Task: estimate the HISS result for Ba3C (#67).
Answer: computed band gap 0.00 eV

Task: estimate the r2SCAN+D3(BJ) result for C2H7N3O2 (#2) (-1.2% biaxial strain in the (010) plane) (remark: doubtful).
Answer: hole mass (harmonic mean over directions) 3.677 m_e

Q: What does DFT-r2SCAN give for Mn4SSe3 (Amm2) (remark: not the ground state)?
A: The volume is 25.1 Å³/atom.

Task: estimate the DFT-r2SCAN result for Al3Sc9SO2 (#164).
Answer: energy of formation -1.36 eV/atom

Task: estimate the DFT-r2SCAN result for Pt6FeCo5 (Immm) (remark: doubtful: it includes the strain energy of another functional's geometry).
Answer: energy of formation -0.07 eV/atom

Task: estimate the DFT-HSE06 result for ordered Sn0.125Ge0.125Si0.75 (#82) (-1.2% biaxial strain in the (100) plane).
Answer: lattice constant c 11.04 Å, density 3.462 g/cm³, mean distance to the nearest neighbour 2.375 Å, shortest distance from Sn to its first shell of neighbours 2.548 Å, longest distance from Sn to its first shell of neighbours 2.548 Å and strain normal to the (100) plane 0.907 %

Q: What does DFT-PBEsol give for Ag2PdY3 (#123)?
A: The elastic constant C33 is 118.5 GPa, the elastic constant C44 is 36.40 GPa, the Poisson's ratio (Hill average) is 0.320, the longitudinal speed of sound in a polycrystal is 4.171 km/s, the transverse speed of sound in a polycrystal is 2.147 km/s and the elastic Debye temperature is 254.7 K.

Task: estimate the PET-OMat-S (machine-learned potential) result for ordered Mg0.25Hg0.75S0.5Te0.25Se0.25 (#6) (remark: without LO-TO splitting).
Answer: top optical phonon 305 cm-1